Computed values

HSE06 run on orthorhombic Sn2Ba [Pnma] finished: ΔHf = -0.60 eV atom⁻¹
TM run on hexagonal AlW2C [P6_3/mmc] finished: V/N = 13.1 Å^3/atom
r²SCAN+rVV10 run on CaMnBr5Cl [P1] finished: ΔHf = -1.58 eV atom⁻¹
r2SCAN run on tetragonal Cu2MgGeTe4 [I-42m], ε_biax = +3% in the (001) plane finished: cell parameter a = 6.353 angstrom, unit-cell parameter c = 11.52 angstrom, ρ = 5.245 g/cm^3, average nearest-neighbor distance ⟨dNN⟩ = 2.635 angstrom, distance from tellurium to the closest atom in its first coordination shell = 2.598 angstrom, largest Te–ligand distance in the first coordination shell = 2.847 angstrom
PBEsol run on orthorhombic SnInAgTi [Pmmm] finished: intrinsic resistivity at 300 K = 19.1 μΩ-cm
PBEsol run on monoclinic In3ZnY2 [Cm] finished: ΔHf = -0.49 eV atom⁻¹
r²SCAN+D3(BJ) run on tetragonal InAgGeSe4 [I-4] finished: computed Eg^dir = 1.395 eV
PBEsol run on half-Heusler MgLiAs finished: VRH shear modulus G = 37.27 GPa, Young's modulus (Voigt–Reuss–Hill average) = 89.22 GPa, elastic stiffness c11 = 96.70 GPa, elastic stiffness c12 = 25.20 GPa, elastic stiffness c44 = 38.33 GPa
optPBE-vdW run on tetragonal GaMg2AuO4 [I-42m] finished: DOS near EF (about ±0.2 eV) = 0.144 states/eV per atom
r2SCAN run on tetragonal Pd5Rh [P4/mmm], ε_biax = -3% in the (100) plane finished: wavenumber of the lowest-lying optical phonon at the Brillouin zone centre (negative if imaginary) = 74.65 cm^-1
r2SCAN run on trigonal ordered LiBa0.5Sr0.5Sb [P-3m1] finished: average electron effective mass = 0.40 mₑ
DD-r²SCANH run on orthorhombic PtK2S2 [Cmc2_1], 3 GPa finished: computed band gap = 3.00 eV
evGW0@r²SCAN run on orthorhombic selenium(IV) oxide [Aea2] finished: computed Eg^dir = 4.324 eV
PBEsol run on MoRu2Ni [P-6m2], at 4.5 GPa finished: intrinsic resistivity at 300 K = 22.8 μΩ-cm
r2SCAN run on Ba5Bi2OSe [P4/mmm] (remark: without LO-TO splitting) finished: maximum zone-center phonon frequency (no LO-TO splitting) = 214 cm^-1
r2SCAN run on orthorhombic CuCsSe [Cmcm], under uniaxial strain of +2.4% in the [100] direction finished: E_strain = 1.142 meV atom⁻¹, stress along the uniaxial loading direction (positive for tension) = 0.418 GPa